Simulation summary

| crystal | symmetry | method | remark | CBM effective mass [mₑ] |
|---|---|---|---|---|
| intermetallic LiHfPtAl | F4̄3m | HLE17 | - | 2.31 |
| Pb₂Cd₃SSe₄ | Imm2 | PBEsol | - | 0.23 |
| Cs₂TiBr₄Cl₂ | I4/mmm | optB88-vdW | doubtful | 1.96 |
| Ba₂PbSnSe₃S | Pm | HSE06 | - | 0.32 |
| AgZn3InTe5 | P1 | r2SCAN | - | 0.10 |
| FeOsC8O8 | C2/m | r2SCAN | doubtful | 1.99 |
| K2TlInBr4 | P2/m | r2SCAN | - | 0.44 |
| K2IBr3 | C2/m | r2SCAN | - | 1.01 |
| Na₂CdS₂ (sodium cadmium sulfide) | P3m1 | r2SCAN | - | 0.19 |
| AgIn₄AlSe₈ (silver indium aluminum selenide) | P4̄2m | r2SCAN+SOC | - | 0.16 |
| SrVAsO₆ | P312 | TASK | - | 1.32 |
| Ga₂Al₄P₃As₃ | Pmm2 | PBEsol | doubtful | 0.33 |
| KBaSrO₆I | R3 | PBEsol | - | 0.62 |
| Ca₂AuO₂Br | R3̄m | r2SCAN+D3(BJ) | - | 0.56 |
| InAl₄GaN₆ (indium aluminum gallium nitride) | Cm | optB88-vdW | - | 0.28 |
| Y₃NbO₇ (yttrium niobium oxide) | Cmcm | PBEsol | doubtful | 1.98 |
| Na₂MoOBr₅ | I4mm | LDA | not the ground state; doubtful: the gap is so narrow that the bands may be inverted | 1.35 |
| Sc₂PbSnO₆ (scandium lead tin oxide) | R3 | optB88-vdW | - | 0.83 |
| CaAg₂Se₂ (calcium silver selenide) | P3̄m1 | HSEsol | - | 0.14 |
| NaScS₂ (sodium scandium sulfide) | P3̄m1 | PBEsol | - | 0.87 |
| Ba₃SrAsSe₂I | Pm | r2SCAN | - | 0.41 |
| K₂CdGeSe₄ | I4̄2m | r2SCAN+D3(BJ) | - | 0.46 |
| Be₂Zn₃S₃Se₂ | R3m | r2SCAN | - | 0.22 |
| LiSbSe₂ | R3̄m | r2SCAN | - | 0.20 |